Simulation summary

1. lanthanum silver titanium oxide La2Ag2Ti3O10 in I4/mmm, No. 139: r²SCAN centre of the most intense infrared absorption band 232 1/cm, highest infrared intensity among the vibrational modes 4999 km/mol, summed IR intensity ΣI_IR 25027 km/mol, highest infrared-active longitudinal optical mode frequency 863 1/cm
2. strontium calcium sulfide Sr2CaS3 in Immm, No. 71: r2SCAN+rVV10 and r2SCAN centre of the most intense infrared absorption band 200 1/cm, highest infrared intensity among the vibrational modes 529 km/mol, summed IR intensity ΣI_IR 2281 km/mol, highest infrared-active longitudinal optical mode frequency 317 1/cm
3. monoclinic Cu2SiS3: r²SCAN centre of the most intense infrared absorption band 553 1/cm, highest infrared intensity among the vibrational modes 488 km/mol, summed IR intensity ΣI_IR 1821 km/mol, highest infrared-active longitudinal optical mode frequency 581 1/cm
4. In6S7 in P21/m: r²SCAN centre of the most intense infrared absorption band 185 1/cm, highest infrared intensity among the vibrational modes 1242 km/mol, summed IR intensity ΣI_IR 6649 km/mol, highest infrared-active longitudinal optical mode frequency 317 1/cm
5. zinc beryllium sulfide ZnBeS2 in Pmn21, No. 31: r²SCAN centre of the most intense infrared absorption band 476 1/cm, highest infrared intensity among the vibrational modes 483 km/mol, summed IR intensity ΣI_IR 1802 km/mol, highest infrared-active longitudinal optical mode frequency 610 1/cm
6. aluminum vanadium oxide Al4VO7 in Cmcm, No. 63: r2SCAN+U and HSE06 centre of the most intense infrared absorption band 760 1/cm, highest infrared intensity among the vibrational modes 1330 km/mol, summed IR intensity ΣI_IR 7899 km/mol, highest infrared-active longitudinal optical mode frequency 970 1/cm
7. MgCo2Mn2O8 in Imm2: r2SCAN+U and HSE06 centre of the most intense infrared absorption band 478 1/cm, highest infrared intensity among the vibrational modes 1639 km/mol, summed IR intensity ΣI_IR 9061 km/mol, highest infrared-active longitudinal optical mode frequency 739 1/cm
8. gallium aluminum phosphide GaAl3P4 in P-43m, No. 215: r²SCAN centre of the most intense infrared absorption band 439 1/cm, highest infrared intensity among the vibrational modes 3308 km/mol, summed IR intensity ΣI_IR 3703 km/mol, highest infrared-active longitudinal optical mode frequency 488 1/cm
9. bismuth selenide BiSe2 in C2/m, No. 12: r2SCAN+rVV10 and r2SCAN centre of the most intense infrared absorption band 60 1/cm, highest infrared intensity among the vibrational modes 487 km/mol, summed IR intensity ΣI_IR 938 km/mol, highest infrared-active longitudinal optical mode frequency 197 1/cm
10. GaPOSe3 in P1, No. 1: r²SCAN centre of the most intense infrared absorption band 962 1/cm, highest infrared intensity among the vibrational modes 1301 km/mol, summed IR intensity ΣI_IR 3070 km/mol, highest infrared-active longitudinal optical mode frequency 1014 1/cm
11. InAsO4 in Cmcm, No. 63: r²SCAN centre of the most intense infrared absorption band 725 1/cm, highest infrared intensity among the vibrational modes 924 km/mol, summed IR intensity ΣI_IR 3591 km/mol, highest infrared-active longitudinal optical mode frequency 940 1/cm
12. lanthanum iron oxide La3FeO6 in Cmc21, No. 36: r2SCAN+U and HSE06 centre of the most intense infrared absorption band 281 1/cm, highest infrared intensity among the vibrational modes 941 km/mol, summed IR intensity ΣI_IR 8458 km/mol, highest infrared-active longitudinal optical mode frequency 644 1/cm